DFT results

[HSE06] Na2CuAlP2 (Ibam): computed band gap E_g = 2.0 eV
[r2SCAN] Ba3Mg2Ag4 (C2/m): computed band gap E_g = 0.0 eV
[HSE06] ushkovite (MgFe2(PO4)2(OH)2·8H2O): computed band gap E_g = 3.8 eV
[HSE06] V2HfLi3S6 (C2/m): computed band gap E_g = 1.1 eV
[r²SCAN+rVV10] TiPd3Se4 (P-43m): computed band gap E_g = 0.0 eV
[HSE06] Li4RaAs2 (R-3m): computed band gap E_g = 1.2 eV
[HSE06] EuBa2Te3 (P-3m1): computed band gap E_g = 1.5 eV
[HSE06] BiMgSrH (P4/nmm): computed band gap E_g = 0.9 eV
[r2SCAN] YPd5Ga (P4/mmm): computed band gap E_g = 0.0 eV
[HSE06] Au2CuIn (I-4m2): computed band gap E_g = 0.0 eV
[HSE06] LaAgMgFeO6 (Pc): computed band gap E_g = 1.4 eV
[HSE06] PtNbTe5 (Cmcm): computed band gap E_g = 0.0 eV